Calculated properties

r²SCAN+rVV10 predicts that Zn(0001)/Sc2C(0001) has a work of separation of 2.17 J/m², a shortest distance across of 2.82 Å and a contact potential of 0.0626 eV.
r²SCAN+rVV10 with HSE06 band edges gives the 2D heterostructure PtSTe/WTe2 (remark: this method failed a lab check: barrier for holes) a hole barrier from the lower sheet into the upper of 0.240 eV.
r²SCAN+rVV10 with HSE06 band edges gives R-3m BaTiF6(11-20) on R-3c Ga2O3(0001) a valence offset (film less substrate) of -3.45 eV and a conduction offset (film less substrate) of -1.44 eV.
r²SCAN+rVV10 gives Fm-3m TiN(100) on I-4 ZnGa2Te4(100) (remark: this method failed a lab check: work of separation) a work of separation of 0.571 J/m².